DFT results

formula, theory, remark, static dielectric constant
non-crystalline Ge12As7S81, DFT-r2SCAN, a learned potential made the glass, 5.551
non-crystalline Si9Se73Te18, DFT-r2SCAN, a learned potential made the glass, 13.443
non-crystalline 88SiO2–12TiO2 (mol%), DFT-r2SCAN, a learned potential made the glass, 4.485
non-crystalline 78SiO2–16.5Na2O–5.5P2O5 (mol%), DFT-r2SCAN, a learned potential made the glass, 5.035
non-crystalline Si51N31C9H9 (2.381 g/cm3), DFT-r2SCAN, a learned potential made the glass, 10.123
non-crystalline 57.5Al2O3–42.5MgO (mol%), DFT-r2SCAN, a learned potential made the glass, 8.040
non-crystalline Al0.76Si0.24O0.861N0.506, DFT-r2SCAN, a learned potential made the glass, 8.541
amorphous As7Se73S20, DFT-r2SCAN, a learned potential made the glass, 7.452
non-crystalline 24.2Ta2O5–41TiO2–34.8ZrO2 (mol%), DFT-r2SCAN, a learned potential made the glass, 22.511
amorphous Hf61Al22Si17 oxynitride with 38% N, DFT-r2SCAN, a learned potential made the glass, 16.771
non-crystalline Ge24Se65Te11, DFT-r2SCAN, a learned potential made the glass, 9.725
amorphous Al92Hf8 oxide, DFT-r2SCAN, a learned potential made the glass, 10.148
non-crystalline 46.2Al2O3–48.5ZrO2–5.3Nb2O5 (mol%), DFT-r2SCAN, a learned potential made the glass, 14.278
non-crystalline 29Al2O3–38.7TiO2–32.3HfO2 (mol%), DFT-r2SCAN, a learned potential made the glass, 15.333
non-crystalline Si0.59B0.25Ba0.16O0.605N0.74, DFT-r2SCAN, a learned potential made the glass, 7.656
non-crystalline Si0.93B0.07O1.357N0.405, DFT-r2SCAN, a learned potential made the glass, 4.657